With PBEsol, we obtain for IrNi3GeSi3 (Pm) (+1.5% biaxial strain in the (001) plane, other dimensions held) a density of states N(E) averaged over approximately E_F ± 0.2 eV of 0.289 states/eV per atom, a strain energy of 7.318 meV atom⁻¹ and a half-trace of the in-plane stress tensor (compression negative) of 6.128 GPa.

Calculations on Fe2CuPtB4 (Pm) with PBEsol yield a volume of 9 A^3/atom.

With RPBE, we obtain for Ni4FeRu3 (R-3m) a net magnetization of 0.6 μB/atom.

With PBEsol, we obtain for Co2ZrPt2 (No. 139) a ΔH_f of -0.3 eV/atom.

Calculations on Ga4AlPAs4 (Cm) (+2.25% biaxial strain in the (001) plane) with HSE06@PBE yield a calculated band gap of 1.4 eV.

With PBEsol, we obtain for InLiSe (No. 123) a ΔH_f of -0.5 eV/atom.

Calculations on Ti2PdZn (P4/mmm) (-3% biaxial strain in the (001) plane, other dimensions held) with PBEsol (remark: without LO-TO splitting) yield a highest phonon wavenumber at q = 0 (without LO–TO splitting) of 279 1/cm.

With HSE03, we obtain for ordered Zr0.5Ti0.5CoSb (No. 115) a calculated band gap of 1.3 eV.

With PBE, we obtain for MgZnSc4O8 (F-43m) a hole effective mass m_h* harmonically averaged over directions of 1.078 mₑ, a Voigt–Reuss–Hill shear modulus of 74.29 GPa, an E_Hill of 190.5 GPa, a stiffness matrix element C11 of 221.0 GPa and a stiffness matrix element C12 of 108.4 GPa.

With rigid-ion Morse (force field), we obtain for ilmenite-type ZnSnO3 (R-3) a bulk modulus B of 149 GPa.

With PBEsol, we obtain for HfNb3N4 (No. 187) a volume of 11 A^3/atom.

With EAM (force field), we obtain for Ti3Al5 (Pmmm) a volume of 17 A^3/atom.

With MACE-MPA-0 (machine-learned potential), we obtain for ordered TiSn0.5Ge0.5O4 (No. 35) a Voigt–Reuss–Hill shear modulus of 99.94 GPa, an E_Hill of 255.0 GPa, a ν_H of 0.276, a speed of sound (longitudinal, polycrystalline) of 7.824 km s⁻¹, a polycrystalline shear wave velocity of 4.353 km s⁻¹ and a θ_D^el of 651.1 K.

With WC, we obtain for GeSi2N4 (No. 74) a calculated band gap of 1.8 eV.

With PET-OMat-S (machine-learned potential), we obtain for Al13Os4 (No. 12) (-1.5% uniaxial strain parallel to [100]) a strain energy of 2.237 meV atom⁻¹ and an applied uniaxial stress (σ > 0 for tension) of -3.116 GPa.

With r2SCAN, we obtain for Fe2ZrSi2 (I4/mmm) (+2.4% biaxial strain in the (001) plane, other dimensions held) a density of states N(E) averaged over approximately E_F ± 0.2 eV of 0.591 states/eV per atom.